[ωB97M-V] gas-phase reaction Fe(acac)2 + H2O → Fe(OH)(acac) + Hacac, acac: acetylacetonato: magnitude of the imaginary vibrational frequency at the first-order saddle point = 226 cm⁻¹, O-H distance of the breaking bond at the TS = 1.321 Å, Fe-O distance of the breaking bond at the TS = 3.732 Å, transition-state O-H bond length (bond being formed) = 1.106 Å, transition-state Fe-O bond length (bond being formed) = 1.927 Å
[PBE0-D3(BJ)] gas-phase reaction Sn(OEt)2 → Sn(OH)(OEt) + C2H4: magnitude of the imaginary vibrational frequency at the first-order saddle point = 1824 cm⁻¹, C-H distance of the breaking bond at the TS = 1.453 Å, O-C distance of the breaking bond at the TS = 1.793 Å, transition-state O-H bond length (bond being formed) = 1.210 Å
[PBE0-D3(BJ)] gas-phase reaction In(OtBu)3 + NH3 → In(NH2)(OtBu)2 + tBuOH: magnitude of the imaginary vibrational frequency at the first-order saddle point = 1097 cm⁻¹, N-H distance of the breaking bond at the TS = 1.335 Å, In-O distance of the breaking bond at the TS = 2.186 Å, transition-state O-H bond length (bond being formed) = 1.188 Å, transition-state In-N bond length (bond being formed) = 2.159 Å
[PBE0-D3(BJ)] gas-phase reaction GaEt → GaH + C2H4: magnitude of the imaginary vibrational frequency at the first-order saddle point = 510 cm⁻¹, C-H distance of the breaking bond at the TS = 1.880 Å, Ga-C distance of the breaking bond at the TS = 2.260 Å, transition-state Ga-H bond length (bond being formed) = 1.699 Å
[PBE0-D3(BJ)] the gas-phase reaction Si(OH)(OtBu)3 + NH3 → Si(NH2)(OH)(OtBu)2 + tBuOH: magnitude of the imaginary vibrational frequency at the first-order saddle point = 741 cm⁻¹, N-H distance of the breaking bond at the TS = 1.164 Å, Si-O distance of the breaking bond at the TS = 2.137 Å, transition-state O-H bond length (bond being formed) = 1.333 Å, transition-state Si-N bond length (bond being formed) = 1.857 Å
[PBE0-D3(BJ)] gas-phase reaction BH2(OH) → BH + H2O: magnitude of the imaginary vibrational frequency at the first-order saddle point = 1296 cm⁻¹, B-H distance of the breaking bond at the TS = 1.567 Å, B-O distance of the breaking bond at the TS = 1.571 Å, transition-state O-H bond length (bond being formed) = 1.057 Å
[PBE0-D3(BJ)] gas-phase reaction Hf(NHMe)4 → HfH(NHMe)3 + HN=CH2: magnitude of the imaginary vibrational frequency at the first-order saddle point = 74 cm⁻¹, C-H distance of the breaking bond at the TS = 2.122 Å, Hf-N distance of the breaking bond at the TS = 2.485 Å, transition-state Hf-H bond length (bond being formed) = 1.921 Å
[PBE0-D3(BJ)] gas-phase reaction Si(NHMe)(NMe2)3 → SiH(NMe2)3 + HN=CH2: magnitude of the imaginary vibrational frequency at the first-order saddle point = 543 cm⁻¹, C-H distance of the breaking bond at the TS = 1.487 Å, Si-N distance of the breaking bond at the TS = 2.204 Å, transition-state Si-H bond length (bond being formed) = 1.630 Å
[PBE0-D3(BJ)] gas-phase reaction SiH3(NsBu2) + H2O → SiH3(OH) + HNsBu2: magnitude of the imaginary vibrational frequency at the first-order saddle point = 1091 cm⁻¹, O-H distance of the breaking bond at the TS = 1.256 Å, Si-N distance of the breaking bond at the TS = 1.859 Å, transition-state N-H bond length (bond being formed) = 1.234 Å, transition-state Si-O bond length (bond being formed) = 2.138 Å
[PBE0-D3(BJ)] gas-phase reaction NCCHO → HCN + CO: ν‡ (magnitude of the imaginary frequency) = 1418 cm⁻¹, length of the breaking C-H bond in the transition state = 1.103 Å, dTS(C–C) of the breaking bond = 2.244 Å, forming C-H bond distance at the TS = 1.793 Å
[PBE0-D3(BJ)] the gas-phase reaction SiMe(OMe)3 + H2O → SiMe(OH)(OMe)2 + MeOH: magnitude of the imaginary vibrational frequency at the first-order saddle point = 732 cm⁻¹, O-H distance of the breaking bond at the TS = 1.304 Å, Si-O distance of the breaking bond at the TS = 1.867 Å, transition-state O-H bond length (bond being formed) = 1.115 Å, transition-state Si-O bond length (bond being formed) = 1.883 Å
[PBE0-D3(BJ)] the gas-phase reaction WEt5 → WHEt4 + C2H4: magnitude of the imaginary vibrational frequency at the first-order saddle point = 160 cm⁻¹, C-H distance of the breaking bond at the TS = 1.996 Å, W-C distance of the breaking bond at the TS = 2.493 Å, transition-state W-H bond length (bond being formed) = 1.684 Å